{"formula": "ditantalum nitride", "sg": "P-3m1", "case": "uniaxial strain ε = -3.6% along [0001]", "xc": "GGA-PBEsol", "atomic volume [Å³ per atom]": 13.1}
{"formula": "GePbC2", "sg": "R3m", "xc": "GGA-PBE", "atomic volume [Å³ per atom]": 18.1}
{"formula": "PdCo2GeSi2", "sg": "P4mm", "case": "4 GPa", "xc": "GGA-PBEsol", "atomic volume [Å³ per atom]": 12.2}
{"formula": "ZrHf3O8", "sg": "P2/m", "xc": "GGA-PBEsol", "atomic volume [Å³ per atom]": 12.4}